Zn2InSb2 in I4/mmm ((110) biaxial strain, ε = +2.4%) was studied in GGA-PBEsol, where its density of states within about 0.2 eV of the Fermi level equals 0.341 states/eV per atom, its energy relative to the unstrained cell equals 2.660 meV/atom and its mean in-plane stress, positive in tension equals 0.801 GPa.